Crystal; Case; Functional; Remark; Defect charge stable across the Ge bandgap [e]
Ge dangling bond (backed by three O) with added OH near the interface of GeO2 on Ge(001); depth in a-GeO2 = 3.6 Å, relative to interface 2; HISS; "one site in one model; shallow levels aren't counted; a lower structure may be missing"; 0.00